Calculated properties

With TM, we obtain for Pb4CdS5(110) (I4) (slab thickness = 12.9 Å) an ionization energy of 4.54 eV.

Calculations on a Co dopant on a Mn site (CoMn) in Sc2MnRh5B2 (P4/mbm) (substitution level 1/4) with GGA-PBEsol (remark: not the ground state) yield a density of states within about 0.4 eV of the Fermi level of 0.495 states/eV per atom, a spin polarisation near the Fermi level of 10.77 %, a net spin moment of the cell of 14.65 μB and a largest spin moment on one atom of 3.659 μB.

With LDA, we obtain for Pd12Au3Bi (P4/mmm) a density of states within about 0.4 eV of the Fermi level of 1.128 states/eV per atom.

With r²SCAN, we obtain for a neutral O interstitial defect (O_i) in Sr3Pd (Cmcm) (in the palladium-rich limit, using a cell of 24 atoms) a formation energy of -4.97 eV.

Calculations on Rh3Sn(100) (I4/mmm) (slab thickness = 5.9 Å) with GGA-PBEsol yield a theoretical band gap of 0.00 eV.

With r²SCAN, we obtain for neutral Cu on the Ga site (CuGa) in Ca3Cu7Ga2 (C2/m) (36-atom host supercell) a mean outward shift of the defect site's first shell of neighbours of -0.015 Å and a largest shift of a host atom of 0.080 Å.

Calculations on MnAlSi(010) (Pnma) (slab thickness = 6.0 Å) with GGA-PBEsol yield a magnetic moment of 0.36 μB per atom.

With MVS, we obtain for VPd3 (P63/mmc) a theoretical band gap of 0.00 eV.

With HISS, we obtain for a neutral H interstitial in Nb2CN (P3m1) (32-atom cell) a density of states within about 0.4 eV of the Fermi level of 0.278 states/eV per atom.

Calculations on NbC2 (niobium dicarbide) (P63/mmc) with PET-OMAD-S (machine-learned potential) (remark: doubtful: it relaxed to a cell whose proportions differ from the given one's by over 8%) yield a formation energy of 0.66 eV per atom.

Calculations on MoNi6Zn (P4/mmm) with GGA-PBEsol yield a density of states within about 0.4 eV of the Fermi level of 0.685 states/eV per atom.

With GGA-PBEsol, we obtain for ZnHg3Te4 (Pmn21) a formation energy of -0.20 eV per atom.

With GGA-PBEsol, we obtain for As substituting for Sb (next to 3 Ga and 1 In) in InGa3PSb3 (Amm2) (1 in 12) a theoretical gap between filled and empty levels of 0.000 eV.

Calculations on a P dopant on an O site (PO) (3-fold site) in Pb3O4 (lead tetroxide) (Pbam) (substitution level 1/16) with LDA (remark: doubtful: it includes the strain energy of another functional's geometry) yield a substitution energy of 4.30 eV.

Calculations on BaSrTi2O6 (BST 50/50) (R3m) with GGA-PBEsol yield a volume of 12.2 Å³ per atom.

With GGA-PBEsol, we obtain for a Bi dopant on a Sn site (BiSn) (site 2 of 3) in Sn3Si8C3 (Cm) (substitution level 1/9) a density of states within about 0.4 eV of the Fermi level of 0.207 states/eV per atom.

Calculations on La3YPt8 (Cm) with HSE06 yield a density of states within about 0.4 eV of the Fermi level of 0.357 states/eV per atom.

Calculations on the (101) surface of Ca5Mg4Y (P4/mmm) (15.2 Å film) with HSE06 yield a density of states within about 0.2 eV of the Fermi level of 0.856 states/eV per atom.

Calculations on Pd4Si (P4/nbm) with HISS yield a density of states within about 0.2 eV of the Fermi level of 0.296 states/eV per atom.

With GAM, we obtain for a Zr dopant on a Hf site (ZrHf) in GeHfO3 (R3m) (substitution level 1/9) (remark: doubtful: it includes the strain energy of another functional's geometry) a substitution energy of 0.28 eV.

With BLYP, we obtain for a Hf dopant on a W site (HfW) in WMn4Ru (F-43m) (substitution level 1/4) (remark: doubtful: the average over energy may be far from the value at the Fermi level itself, and can even change the other way) a density of states within about 0.4 eV of the Fermi level of 1.190 states/eV per atom.

Calculations on Zr2ZnN(11-20) (R-3m) (slab thickness = 9.8 Å) with HSE06 yield a density of states within about 0.2 eV of the Fermi level of 0.395 states/eV per atom.

With HSE06, we obtain for the (11-20) surface of CaHgO2 (P63/mmc) (3.6 Å film) an ionization energy of 6.75 eV.

With rev-vdW-DF2, we obtain for a nanosheet of NbMoSe2Te2 (Cm) (1 monolayer) a cleavage energy of 0.46 J/m².

Calculations on Ba2CaB2S6 (C2/m) with HSE06 yield a mean distance from S to its nearest neighbour of 1.812 Å.

With optB88-vdW, we obtain for the (101) surface of Zr4RuRh (P4/mmm) (12.5 Å film) a work function of 3.33 eV.

With r²SCAN, we obtain for Sr4SiGeF16 (C2/m) a formation energy of -3.73 eV per atom.

Calculations on a Cr dopant on a Si site (CrSi) in Mg2SiO4 (dimagnesium silicate) (P-3m1) (substitution level 1/6) with MS2 yield a net spin moment of the cell of 2 μB and a largest spin moment on one atom of 1.756 μB.

With r2SCAN+rVV10, we obtain for WMoS2Te2 (Pm) a volume of 22.0 Å³ per atom.

Calculations on Ga substituting for Co in CoPdGe4 (R-3m) (1 in 4) with GGA-PBEsol yield a density of states within about 0.4 eV of the Fermi level of 0.434 states/eV per atom.

Calculations on a neutral Sr vacancy in SrIrZnGa (R3m) (32-atom cell) with r2SCAN+rVV10 yield a density of states within about 0.4 eV of the Fermi level of 0.451 states/eV per atom.

With HSE12s, we obtain for Bi substituting for Sb in BaLaPd2Sb2 (P-3m1) (1 in 8) (remark: doubtful) a density of states within about 0.4 eV of the Fermi level of 0.297 states/eV per atom.